First-principles data

* SrAgO2 (space group P4/mmm): GGA-PBEsol volume 14.6 Å³ per atom
* Ga4NSb3 (space group P3m1): PET-OMAD-S (machine-learned potential) volume 24.0 Å³ per atom
* C20H17N3O3 (space group P1), pressurized to 4 GPa: TPSS (remark: doubtful) electron effective mass 4.77 electron masses
* RuPt (space group P4/mmm), +2.25% shear, axes [001] and [100]: HSE theoretical band gap 0.00 eV